Computed values

crystal & system & method & remark & high-frequency relative permittivity ε$_{∞}$ perpendicular to c & out-of-plane optical dielectric constant (parallel to c) \\
\hline
ZnO in the B4 (wurtzite) structure & (0001) growth plane, -1% biaxial strain & LDA & the same calculation in r2SCAN+rVV10 missed its lab check & 5.04 & 5.16 \\
w-AlN:Sc with Sc at 33.3% of cation sites & (0001) film, equibiaxial strain -2%, one SQS realization, cell contents Al$_{32}$Sc$_{16}$N$_{48}$ & r2SCAN+rVV10 & this method missed its lab check & 4.95 & 5.16 \\